Simulation summary

a-MgSiO₃, reaction Mg-O + H2 → Mg-H + H-O of one molecule with one Mg-O bond, at one 1.91 Å bond picked for a low transition state, with the attacked Mg bonded to 5 O, and the leaving O to 1 Si and 2 Mg at angles of 88° and 170° to the bond, with the molecule beside it, before it reacts by r²SCAN+rVV10 (remark: a learned potential made the glass; other bonds change too) => q_Bader(attacked Mg) 1.73 e, Bader charge of the leaving oxygen -1.64 e, partial charge (Bader) on the attacking H of the molecule -0.05 e, partial charge (Bader) on the transferred H 0.04 e
a-CaMgSi₂O₆, reaction Mg-O + NH3 → Mg-NH2 + H-O of one molecule with one Mg-O bond, at one 2.1 Å bond picked for a low transition state, with the attacked Mg bonded to 5 O, and the leaving O to 1 Si, 2 Mg and 1 Ca at angles of 94°, 96° and 163° to the bond, before the molecule comes by r²SCAN+rVV10 (remark: a learned potential made the glass) => q_Bader(attacked Mg) 1.70 e, Bader charge of the leaving oxygen -1.62 e